DFT (r2SCAN) run on Pd₆P [P2₁/c] finished: interband ε2 (3 eV) = 11, interband ε2 (5 eV) = 5.2
DFT (r2SCAN) run on LaAg2F8 [I422] finished: Curie temperature = 20 K, mean field temperature = 25 K, Curie Weiss temperature = 25 K, magnon bandwidth = 47 meV
r2SCAN+U run on MgCo2(PO4)2 [P21/c] finished: energy above hull = 0.0 meV/atom, density = 3.45 g/cm³
DFT (r2SCAN) run on CuCrS2 [P3m1] finished: mean Bader basin volume (Cu) = 13.2 Å³, mean Bader basin volume (Cr) = 9.8 Å³, mean Bader basin volume (S) = 21.2 Å³
DFT (r2SCAN) run on Y₃Ga₅ [Cmcm] finished: formation energy = -0.73 eV per atom
hybrid DFT (HSE06) run on LiAlSnO₄ [Imma] finished: theoretical least direct gap = 4.87 eV, theoretical band gap with spin-orbit coupling = 4.87 eV, theoretical least direct gap with spin-orbit coupling = 4.87 eV
r2SCAN+U+rVV10 run on CoHfF₆ [C2/m] finished: magnetic moment = 0.00 μB per atom
r2SCAN+rVV10 run on SrZr₄Se₈ [R-3m] finished: elastic constant (C11) = 109 GPa, elastic constant (C12) = 25.2 GPa, elastic constant (C13) = 18.5 GPa, elastic constant (C33) = 42.3 GPa, elastic constant (C44) = 19.9 GPa, elastic constant (C14) = -8.8 GPa
r2SCAN+rVV10 run on C₁₀H₇N₃O₅Zn [Cc] finished: gap slope with pressure = -87.6 meV/GPa, theoretical gap slope with log volume = 1.73 eV, theoretical least direct gap slope with log volume = 1.27 eV, hydrostatic bulk modulus = 19.7 GPa
hybrid DFT (HSE06) run on Sr₂ZnSnS₅ [Cmc2₁] finished: theoretical least direct gap = 1.49 eV, theoretical band gap with spin-orbit coupling = 1.49 eV, theoretical least direct gap with spin-orbit coupling = 1.49 eV
DFT (r2SCAN) run on K₂IF₇ [C2/c] finished: electron mass (at 10° from c) = 3.3 m_e, electron mass (at 10° from the normal to the bc plane) = 9.0 m_e, electron mass (along b) = 17 m_e
DFT (r2SCAN) run on GeIrSe [P21] finished: formation energy = -0.46 eV per atom
DFT (r2SCAN) run on Sc₂Zr₃ [R-3m] (remark: metallic, and in good metals electrons carry most of the heat) finished: bulk over shear modulus = 2.56, longitudinal sound speed = 4.63 km/s, transverse sound speed = 2.34 km/s, mean sound speed = 2.63 km/s, Debye temperature = 272 K, minimum lattice thermal conductivity = 0.63 W/(m K)
r2SCAN+rVV10 run on Ca₆RhSb₂ [P-62m], 121Sb Mössbauer parameters finished: isomer shift against InSb (Sb) = 1.45 mm/s, quadrupole coupling (Sb) = 0.68 mm/s, field gradient Vzz (Sb) = -1.54 ×10²¹ V/m², field gradient's asymmetry (Sb) = 0.00
DFT (r2SCAN) run on Sc₅Cu₂ [C2/c] finished: states at the Fermi level = 0.84 per eV per atom
r2SCAN+U run on NpPO₄ [P2₁/c] finished: field gradient Vzz (P) = -0.83 ×10²¹ V/m², field gradient's asymmetry (P) = 0.54
r2SCAN with spin–orbit coupling run on C22H24Cl2N2O4 [P-1] finished: valence spin splitting = 0.00 meV, valence spin splitting coefficient α = 0.00 eV Å, conduction spin splitting = 0.00 meV, conduction spin splitting coefficient α = 0.00 eV Å
DFT (r2SCAN) run on Ta₂MoGa [P4/mmm] finished: states at Fermi level with spin-orbit coupling = 0.63 per eV per atom
DFT (r2SCAN) run on Zr₂ZnAl₃ [R-3m] finished: formation energy = -0.58 eV per atom
DFT (r2SCAN) run on BaCu8As4 [I4/m] finished: plasma frequency = 3.20 eV, rms Fermi velocity = 4.68 ×10⁵ m/s, resistivity times mean free path = 23.4 ×10⁻¹⁶ Ω m², lowest plasma frequency = 2.35 eV, highest plasma frequency = 4.44 eV, resistivity times mean free path along best axis = 12.5 ×10⁻¹⁶ Ω m²
r2SCAN+rVV10 shifted to the HSE06 gap run on Rb₂LaNpSe₄ [P2/m] finished: refractive index at long wavelengths = 2.30, electronic permittivity = 5.27, refractive index at 589 nm = 2.50, birefringence at long wavelengths = 0.252, birefringence at 589 nm = 0.401, onset of direct absorption at 1 per μm = 1.78 eV
hybrid DFT (HSE06) run on kröhnkite-type Na₂Fe(SO₄)₂·2H₂O finished: sizes of the largest moments within atomic spheres (Fe) = 3.50 μB
DFT (r2SCAN) run on MnRh₃Al₂ [P-3m1] finished: interband ε2 (0.5 eV) = 24, interband ε2 (0.75 eV) = 22, interband ε2 (1 eV) = 19, interband ε2 (1.25 eV) = 22, interband ε2 (1.5 eV) = 22, interband ε2 (2 eV) = 18
DFT (r2SCAN) run on Sc₄CuAl₃ [P4/mmm] finished: colour CIELAB (L*) = 79, colour CIELAB (a*) = 0.00, colour CIELAB (b*) = 4, colour CIELAB (C*) = 4